Simulation summary

formula, space group, case, functional, result, expt.
Hg1 S4 Zn3, Pmn2_1, -, r2SCAN+rVV10, incompressibility 76 GPa, -
Gd4 Ir1 Te3, P2_1/m, -, r2SCAN+rVV10, ΔH_f -1.4 eV atom⁻¹, -
BaAgCuTe2, Pnma, interstitial H, "r2SCAN, against HSE06's band edges", "donor ionization energy 1.18 eV; acceptor charge transition level referenced to the VBM 0.62 eV; depth ΔE of the deepest defect level from the closer of E_c and E_v 0.62 eV; E_f(H_i⁺, E_F = E_VBM) 1.44 eV", -
Li2TaNbO6, R3, -, DFT-HSE06, theoretical band gap E_g 5.1 eV, -
As1 Ni1 Sc2, Cmcm, -, DFT-r2SCAN, ΔH_f -0.9 eV atom⁻¹, -
N16 Sc13 Zr3, I4/mmm, without spin polarization, DFT-r2SCAN, crystallographic density D_x 4.89 g cm⁻³; energy of cohesion 6.74 eV atom⁻¹; density of states at the Fermi level 0.127 per eV per atom, -
Cd1 Cl1 H1 O1 Se3 Zn3, P2_1/m, -, HSE06+D3, mean atomic volume 20 Å3/atom, -
As1 Ga3 S3, P222_1, -, DFT-HSE06, theoretical direct gap E_g^dir 2.05 eV, -
(012)-oriented As1 Bi1 S4 surface, P2_1, -, r2SCAN+rVV10, surface energy σ 0.2 J m⁻², -
La2InGe2, P4/mbm, (221) surface, r2SCAN+rVV10, surface energy σ 1.1 J m⁻², -
(010)-oriented Cu10 Ge4 Ni1 Zn1 surface, P2_1/m, without spin polarization, DFT-r2SCAN, surface energy σ 1.1 J m⁻², -
Ag8 Ga7 Mg16 S32 Tl1, P-42m, -, r2SCANh, ΔH_f -1.1 eV atom⁻¹, -
silver sulphide, P2_12_12_1, -, DFT-r2SCAN, ΔH_f -0.1 eV atom⁻¹, "Ag2S (β, acanthite, P21/c): formation enthalpy = -7.6 kcal/mol"
CsNaZr5Ni4Cu2Sn6, P3m1, -, r2SCAN+rVV10, magnetic moment per atom 0.0 Bohr magnetons per atom, -
Br1 S2 Sc1 Sn1, Pnma, -, "derived from HSE06, and from the study of doping limits (r2SCAN+rVV10, against HSE06's band edges)", Fermi energy range ΔE_F between the two doping limits 1.36 eV, -
Ba6 F6 O6 W1, R-3, -, r2SCAN+rVV10, shear modulus 25 GPa; elastic modulus 67 GPa, -